Simulation summary

- Co(IO3)2·4H2O (P21/c): r2SCAN+rVV10 average Bader volume of Co 9.2 Å^3, average Bader volume of H 1.6 Å^3, average Bader volume of I 17.4 Å^3, average Bader volume of O 15.9 Å^3
- AuRh(SO4)2 (C2/m): r²SCAN average electron effective mass 1.40 mₑ